rev-vdW-DF2 run on dissociation of Ir(acac)2* into Ir(CH3C(O)CC(CH3)O)(acac)* and H* on the Ir(111) surface, acac: acetylacetonate (remark: this method puts whole depositions too far uphill) finished: reaction energy (each species adsorbed separately) = -0.80 eV
transition-state theory on HSE06-D3(BJ)//r2SCAN+rVV10 run on amorphous SiO2 with 4.1 OH per nm², reaction O-H* + SiH4 → O-SiH3* + H2, 1.45 nm² cell, gas at 10 Pa (remark: r2SCAN+rVV10 missed its lab check on sticking probabilities; one patch of a glass that a learned potential made; the slab has a lower form) finished: log10 of the net rate per site in s⁻¹, ignoring competing reactions (150 °C) = -12.7, log10 of the net rate per site in s⁻¹, ignoring competing reactions (250 °C) = -10.1, log10 of the net rate per site in s⁻¹, ignoring competing reactions (350 °C) = -8.3, log10 of the net rate per site in s⁻¹, ignoring competing reactions (450 °C) = -7.0
LAK on r2SCAN geometries run on amorphous InZnO_x (In/Zn = 1/1), O atom (neighbours Zn at 1.93 Å (which has 4 O), Zn at 1.96 Å (4 O), In at 2.06 Å (5 O), Zn at 2.23 Å (4 O); 2.31 Å from the defect) at interstitial H (charge 0; as H on metal; nearest metals Zn at 1.7 Å, Zn at 1.9 Å, Zn at 2.5 Å, Zn at 3.1 Å and Zn at 3.1 Å) (remark: a learned potential made the glass; the structure isn't a minimum in HSE06; this form is never the stable one in HSE06) finished: isotropic ¹⁷O hyperfine coupling = -51.7 MHz, principal ¹⁷O hyperfine value (smallest in size) = -37.4 MHz, principal ¹⁷O hyperfine value (middle in size) = -37.6 MHz, principal ¹⁷O hyperfine value (largest in size) = -80.0 MHz
PBE0-D3(BJ) on r2SCAN+rVV10 geometries run on amorphous SiOCN containing 11 atomic percent hydrogen (modeled as Si40O40N18C10H14), one NH3 molecule (remark: not checked against measurements; the glass is a bond-switching model) finished: barrier to permeation (highest point of the easiest path through the glass, relative to the free gas, median over 5 cells) = 0.37 eV, barrier to diffusion (highest point of the easiest path through the glass, relative to the lowest site, median over 5 cells) = 1.17 eV
LAK on r2SCAN geometries run on amorphous In-Ga-Zn oxide (In:Ga:Zn = 2:1:1), O atom (bonded to 2 In, 1 Ga and 1 Zn at 2.03 to 2.15 Å), defect-free, quenched sample 1 (remark: such values missed their lab check; a learned potential made the glass) finished: quadrupole coupling C_Q of ¹⁷O = 2.49 MHz
r2SCAN+rVV10 run on Cl-passivated Si(001)-2×1, band of the Ge-Si stretch of Si bonded to three Cl and Ge (mixed with the skeletal bend at Si bonded to three Cl and Ge; symmetric Si-Cl stretch of Cl bonded to Si; one mode per cell) at the reacting site after the step SiCl2(g) + Cl* → SiCl3* (at a surface Ge atom next to Ge), cell area 2.4 nm² (remark: the product may have lower forms) finished: mean length of the stretching bonds = 2.389 Å, Cartesian force constant between the bond's two atoms (along the bond) = 8.5 eV/Å², share of the named motion in the band = 42 %
LDA on r2SCAN+rVV10 geometries run on vacuum-separated ZrO2 (100) slab containing 6 cation planes and constructed from the nonpolar orthorhombic structure (space group Pbcn), indices based on a 5.0 × 5.6 × 5.2 Å unit cell, +3% in-plane biaxial strain, no adsorbates (remark: not checked against measurements) finished: energy of the equally strained crystal that it was cut from relative to the bulk monoclinic (P21/c) phase without strain = 234.2 meV per cation
harmonic transition-state theory on r2SCAN+rVV10//rev-vdW-DF2 run on the reaction SiFCH3* → SiCH3* + F* on Ni/Si-terminated NiSi(111) (remark: the same calculation in rev-vdW-DF2 missed its lab check on barriers) finished: log10 of the forward rate constant in s⁻¹ (200 °C) = 8.3, log10 of the forward rate constant in s⁻¹ (300 °C) = 9.0, log10 of the forward rate constant in s⁻¹ (400 °C) = 9.5, log10 of the backward rate constant in s⁻¹ (300 °C, per site at unit coverages) = -0.2
rev-vdW-DF2 run on hydroxylated α-Al2O3(0001), with 15.3 bridging OH per nm², band of the bend of CH bonded to two C (mixed with the skeletal bend at CH bonded to two C and Hf; the 4th highest in wavenumber of 7 such; one mode per cell) at the reacting site after the step O-H* + Hf(MeCp)2Me(OMe) → O-Hf(MeCp)2(OMe)* + CH4, 1.4 nm² cell (remark: not checked against measurements; the product may have lower forms) finished: infrared intensity (per cell, field normal to the surface) = 0.0 km/mol
ωB97M-V//ωB97X-D3(BJ) run on gaseous V(vinyl)Cl3, name: trichloro(vinyl)vanadium (remark: not checked against measurements; unsure, as CCSD(T) disagrees) finished: vertical ionization energy = 9.09 eV, adiabatic ionization energy (the cation is rearranged) = 8.36 eV, adiabatic electron affinity = 3.64 eV
harmonic transition-state theory on RPBE//rev-vdW-DF2 run on reaction CH2CHCHO* + O* → CH2CHCO* + OH* on the Rh(111) surface finished: log10 of the forward rate constant in s⁻¹ (200 °C, per site at unit coverages) = -0.8, log10 of the forward rate constant in s⁻¹ (300 °C, per site at unit coverages) = 1.7, log10 of the forward rate constant in s⁻¹ (400 °C, per site at unit coverages) = 3.5, log10 of the backward rate constant in s⁻¹ (300 °C, per site at unit coverages) = 1.1
HISS run on 4H-SiC (space group P6_3mc, #186), B atom occupying a Si lattice site complexed with a C vacancy, hk pair with h on the C sublattice and k on the Si sublattice, net magnetic moment 1 μB when the charge is 0 and 0 μB when it is -1 (remark: this method missed its lab check) finished: transition level above valence band (0/-1) = 3.10 eV, transition level below conduction band (0/-1) = 0.59 eV
HSE06 run on La+Nb co-substituted HfO2 with the tetragonal P42/nmc structure (cation-site fractions: 3.12% La, 3.12% Nb), zero stress, one Hf30LaNbO64 special quasirandom structure (SQS) (remark: not checked against measurements; the tetragonal cell is distorted, and is tetragonal only on average) finished: shortest edge of the pseudocubic cell = 5.085 Å, middle edge of the pseudocubic cell = 5.102 Å, longest edge of the pseudocubic cell = 5.235 Å
DD-PBE0 on HSE06 geometries run on MgO (space group Fm-3m), vacancy of Mg next to a vacancy of O, charge -1, spin 1/2, about C4v symmetry, nucleus: Mg with 5 O at 2.02 to 2.14 Å, 3.12 Å from the atom with the most spin, mean of 4 alike (remark: the isotropic part lacks core polarization) finished: isotropic ²⁵Mg hyperfine coupling a = -14.6 MHz, axial ²⁵Mg hyperfine coupling b (A∥ = a + 2b) = -1.52 MHz
HSE06 on r2SCAN geometries run on amorphous In-Ga oxide (In:Ga = 1:2), Ga atom (neighbours O at 1.81, 1.85, 1.89 and 1.92 Å; nearest metal Ga at 3.08 Å; 2.67 Å from the defect) at interstitial H (charge +1; as a hydroxyl; nearest metals Ga at 2.5 Å, Ga at 2.6 Å, In at 2.7 Å, Ga at 2.7 Å and In at 2.9 Å) (remark: such values missed their lab check; a learned potential made the glass; includes a lasting rearrangement of the glass) finished: quadrupole coupling C_Q of ⁷¹Ga = 15.3 MHz, field-gradient asymmetry η = 0.52
transition-state theory on ωB97M-V//PBE0-D3(BJ) run on gas-phase reaction Si(OEt)4 → SiH(OEt)3 + MeCHO (remark: not checked against measurements) finished: log10 of the high-pressure rate constant in s⁻¹ (200 °C) = -20.4, log10 of the high-pressure rate constant in s⁻¹ (300 °C) = -14.5, log10 of the high-pressure rate constant in s⁻¹ (400 °C) = -10.3
ωB97M-V//PBE0-D3(BJ) run on the gas-phase reaction BH2Me → BH + CH4 (remark: not checked against measurements) finished: activation enthalpy at 298 K (one step) = 395.6 kJ/mol, Gibbs energy of activation at 298 K and 1 bar (one step) = 396 kJ/mol, Gibbs energy of activation at 500 K and 1 bar (one step) = 396 kJ/mol, Gibbs energy of activation at 700 K and 1 bar (one step) = 395 kJ/mol
r2SCAN+rVV10 run on fluorinated monoclinic HfO2(001), with 7.6 bridging F per nm², after adsorbing 5.7 HF per nm², 1.05 nm² cell (remark: a rebuilt layer, which a real surface needn't reach; the starting surface has a lower form) finished: mean Bader charge before the modification (surface O bonded to 1 H of the added atoms) = -1.22 e, mean Bader charge after the modification (surface O bonded to 1 H of the added atoms) = -1.27 e, mean length of the intact back bonds to Hf before the modification (surface O bonded to 1 H of the added atoms) = 1.942 Å, mean length of the intact back bonds to Hf after the modification (surface O bonded to 1 H of the added atoms) = 2.095 Å
r2SCAN ΔSCF run on ordered Hf0.5Zr0.5O2 (space group Pc, #7), Au atom occupying a Hf lattice site, polar orthorhombic phase, Hf and Zr in alternate (001) planes, charge +1, atom: Au with 6 O at 2.00 to 2.09 Å, part of the defect (remark: such values missed their lab check, which had only other elements; the frozen core may make Au's shifts too large; less sure, as charge may have moved towards the hole) finished: core-level Au 4f binding-energy shift (relative to Au on Hf's site at charge -3) = 4.56 eV, final-state (screening) part of the Au 4f shift (relative to Au on Hf's site at charge -3) = -1.29 eV
transition-state theory on rev-vdW-DF2//r2SCAN+rVV10 run on a-InGaZnO4 with a surface OH coverage of 6.9 per nm², reaction MoO2Cl2 → MoO2Cl* + Cl* at a full inhibitor layer of butanethiol (bound by BuSH + OH* → C4H9S* + H2O; 5.2 per nm²), 1.16 nm² surface unit cell, gas-phase pressure of 10 Pa (remark: not checked against measurements; an unconfirmed saddle; one patch of a glass that a learned potential made; the product can fall back, so it assumes a further step that takes 1 s; the slab has a lower form; with estimated vibrations) finished: log10 of the net rate per site in s⁻¹, ignoring competing reactions (250 °C) = -16.8, log10 of the net rate per site in s⁻¹, ignoring competing reactions (400 °C) = -16.0, log10 of the net rate per site in s⁻¹, ignoring competing reactions (550 °C) = -15.4
RPBE + transition-state theory with r2SCAN vibrations run on Rh2Si (space group Pnma, #62), 0.2 at.% Rh-rich (remark: the same calculation in r2SCAN missed its lab check on diffusion in compounds; a lower path may exist) finished: Arrhenius activation energy at 300 °C of the net-transport (not tracer) diffusivity of whole formula units (along b) = 2.80 eV, log10 of the net-transport (not tracer) diffusivity of whole formula units in cm²/s at 100 °C (along b) = -40.4, log10 of the net-transport (not tracer) diffusivity of whole formula units in cm²/s at 300 °C (along b) = -27.7, log10 of the net-transport (not tracer) diffusivity of whole formula units in cm²/s at 400 °C (along b) = -23.9
r2SCAN+rVV10 run on Mo/Ru(0001) (single Mo adatom, 0.25 ML S) (remark: the added element's arrangement is assumed) finished: distance to the nearest Ru atom (at its lowest site) = 2.24 Å, height above the clean surface's outermost atom (at its lowest site) = 0.14 Å, Bader charge (at its lowest site) = 0.89 e, magnitude of its Hirshfeld spin moment (at its lowest site) = 0.00 μB
transition-state theory on ωB97M-V//PBE0-D3(BJ) run on gas-phase reaction V(OEt)4 → V(OH)(OEt)3 + C2H4 (remark: not checked against measurements) finished: log10 of the high-pressure rate constant in s⁻¹ (200 °C) = -15.4, log10 of the high-pressure rate constant in s⁻¹ (300 °C) = -10.3, log10 of the high-pressure rate constant in s⁻¹ (400 °C) = -6.7
harmonic transition-state theory on r2SCAN+rVV10//rev-vdW-DF2 run on the reaction ScBr2* → ScBr* + Br* on Al/Sc-terminated Al3Sc(111) (remark: the same calculation in rev-vdW-DF2 missed its lab check on barriers) finished: log10 of the forward rate constant in s⁻¹ (200 °C) = 1.6, log10 of the forward rate constant in s⁻¹ (300 °C) = 3.5, log10 of the forward rate constant in s⁻¹ (400 °C) = 4.8, log10 of the backward rate constant in s⁻¹ (300 °C, per site at unit coverages) = 11.2
rev-vdW-DF2 run on Al(N(CH3)2)2Cl(ads) on aluminum/cobalt-terminated CoAl(110) finished: shortest bond from adsorbate Al to surface Co = 2.37 Å, shortest bond from adsorbate Al to surface Al = 2.87 Å, shortest bond from adsorbate N to surface Al = 2.06 Å, Al-N bond length within the adsorbate = 1.98 Å, C-N bond length within the adsorbate = 1.48 Å, Al-Cl bond length within the adsorbate = 2.18 Å
transition-state theory on ωB97M-V//r2SCAN+rVV10 run on amorphous Si3N4 with 4.3 NH2 and 4.3 NH per 100 Å² of surface, reaction N-H* + Ru(EtCp)2 → N-Ru(EtCp)* + EtCpH (Ru(EtCp)2 = bis(ethylcyclopentadienyl)ruthenium) at a full inhibitor layer of HCOOH (bound by HCOOH + NH2* → CHO2* + NH3; 4.3 per nm²), 1.16 nm² surface unit cell, gas-phase pressure of 10 Pa (remark: not checked against measurements; its edge-sharing tetrahedra may be unusually reactive; one patch of a glass that a learned potential made; the slab has a lower form; with estimated vibrations) finished: log10 of the net rate per site in s⁻¹, ignoring competing reactions (150 °C) = -28.6, log10 of the net rate per site in s⁻¹, ignoring competing reactions (250 °C) = -23.3, log10 of the net rate per site in s⁻¹, ignoring competing reactions (350 °C) = -19.8
PBE0-D3(BJ)//ωB97X-D3(BJ) run on dissociation of an isolated TiFCl3 molecule into TiCl3 and F⁻ upon capture of a free electron (remark: not checked against measurements) finished: thermochemical threshold energy at 0 K = 2.10 eV
TASK run on oxygen vacancy near the a-HfO2/a-InGaZnO4 interface, depth in a-InGaZnO4 = 2.4 Å, relative to interface 1 (remark: one site in one model; the glass itself may hold the carrier; includes a wider rearrangement of the stack; a lower structure may be missing; the same calculation in HSE06 missed its lab check) finished: transition level above valence band of amorphous InGaZnO4 (+2/0) = 2.11 eV
transition-state theory on optB88-vdW//r2SCAN+rVV10 run on bare Cu(111) slab, RuO4 adsorbed on a full inhibitor layer of pyridine (bound by pyridine → C5H4N* + ½ H2; 4.7 per nm²), 1.48 nm² supercell (remark: not checked against measurements; the inhibitors move aside, over an unknown barrier; with estimated vibrations) finished: Arrhenius activation energy of molecular desorption (250 °C) = 1.84 eV, log10 of the rate constant of molecular desorption in s⁻¹ (150 °C) = -4.9, log10 of the rate constant of molecular desorption in s⁻¹ (250 °C) = -0.7, log10 of the rate constant of molecular desorption in s⁻¹ (350 °C) = 2.2
RPBE + dilute-defect thermodynamics run on Ni2Si (space group Pnma, #62), 0.2 at.% Ni-rich (remark: the same calculation in r2SCAN missed its lab check on diffusion in compounds; a lower path may exist) finished: effective activation energy at 300 °C of diffusion by the divacancy, formation plus migration (along b) = 2.23 eV
RPBE run on adsorbed NH2 on bare Ni(111), molecular adsorption, coverage 1.20 nm⁻² finished: shortest bond from adsorbate N to surface Ni = 1.95 Å
RPBE//rev-vdW-DF2 run on HfP2 (space group Pnma) (remark: not checked against measurements) finished: energy of formation (from solid Hf and black phosphorus) = -0.91 eV/atom